Simulation summary

r2SCAN meta-GGA predicts that F replacing C paired with N replacing C (FC–NC) in 4H-CSi [P63mc] (in its lowest form at each charge) (remark: the pair may not be bound; not checked against measurements) has a charge-state +2 relaxation volume, Fermi level pinned to the valence band edge of 2.1 Å^3, a relaxation volume ΔV_rel of the +2 charge state, Fermi energy at the conduction band edge of 2.8 Å^3, a linear strain dependence of the formation energy under in-plane biaxial tension on (001), defect charge +2, Fermi level pinned at the valence band edge of -64 meV/%, a strain derivative of the defect formation energy for uniaxial stress along [100] (tensile strain positive), charge state +2, EF at the VBM, minimum over defect orientations of -92 meV/% and a strain coefficient of the formation energy (tension positive) for uniaxial loading along [100] with free lateral relaxation, most positive over orientations, charge +2, Fermi level at EV of 93 meV/%.

HSE06 hybrid DFT gives Mg replacing Hf paired with the O vacancy (MgHf–VO) in ferroelectric orthorhombic HfO2 (in its lowest form at each charge) (remark: not checked against measurements) a relaxation volume in charge state 0 of 0.3 Å^3, a slope of the defect formation energy versus biaxial strain in the (001) plane (tensile positive) for charge state 0 of 57 meV/% and a ∂E_form/∂ε for [100] uniaxial loading with free lateral relaxation, tensile strain positive, charge 0 of 31 meV/%.